Computed values

compound  symmetry  method  remark  alloy formation enthalpy from the Pm-3n parent compounds Ta3Ir and Ta3Rh [meV/atom]
Ta12IrRh3  Fm-3  OFR2  doubtful: it includes the strain energy of another functional's geometry  0.249